| Compound | Symmetry | System | Method | Remark | Result |
|---|---|---|---|---|---|
| FeRh3Al2 | P4/mmm | -2.4% biaxial strain in the (001) plane | rSCAN | - | net magnetic moment μ 0.73 μB/atom |
| tetragonal NpPt2Ge2 | I4/mmm | - | GGA-PBEsol | not the ground state | elastic constant C44 55.78 GPa; maximum local spin moment 3.610 Bohr magnetons |
| tetragonal WMo2Ni | P4/mmm | - | r2SCAN-L | - | E_f 0.16 eV atom⁻¹ |
| tetragonal Pt2NiSn | P4/mmm | - | SevenNet-l3i5 (machine-learned potential) | - | wavenumber of the lowest-lying optical phonon at the Brillouin zone centre (negative if imaginary) 54.03 cm⁻¹ |
| monoclinic Y2In2SeS5 | Cm | - | B1WC | - | theoretical band-gap energy 1.54 eV |
| monoclinic NiWSe4 | P2/c | ε_[100] = +1.5%, uniaxial | GGA-PBEsol | - | average volume per atom 18.5 Å³ per atom |
| rhombohedral Ga2Al2B3P7 | R3m | - | MACE-MPA-0 (machine-learned potential) | - | wavenumber of the lowest-lying optical phonon at the Brillouin zone centre (negative if imaginary) 49.58 cm⁻¹ |
| orthorhombic MoWRh2Co4 | Amm2 | - | PBEsol+DMFT | - | maximum PM-phase persistent d-shell moment 0.292 Bohr magnetons; highest instantaneous on-site magnetic moment of the d electrons 1.777 Bohr magnetons; quasiparticle mass enhancement 1.498 |
| rhombohedral LiClF6 | R-3 | - | PET-MAD-S 1.6+D3(BJ) (machine-learned potential) | - | average volume per atom 12.8 Å³ per atom |
| monoclinic Ti2PtS6 | C2/m | at 6 GPa | r2SCAN+D3(BJ) | - | average volume per atom 17.5 Å³ per atom |
| rhombohedral VSTe | R-3m | - | r2SCAN+rVV10 | - | net magnetic moment μ 0.45 μB/atom |
| triclinic C6H4F4Br2Bi2 | P-1 | - | PBEsol+D3(BJ) | - | theoretical band-gap energy 1.03 eV |
| monoclinic TaNb2Ni2Al7 | Cm | +1% (100) biaxial strain | MACE-MPA-0 (machine-learned potential) | - | average volume per atom 15.3 Å³ per atom |
| Zn4SSe2Te | Pmm2 | - | Stillinger-Weber (force field) | - | average volume per atom 23.5 Å³ per atom |
| tetragonal U2Ni2In | P4/mbm | - | GGA-PBEsol | - | DOS within ~0.2 eV of EF 2.390 states/eV per atom; spin polarization around the Fermi energy 69.00 %; maximum local spin moment 1.013 Bohr magnetons |
| AcAgTeO6 | P312 | - | GGA-PBEsol | - | average volume per atom 14.9 Å³ per atom |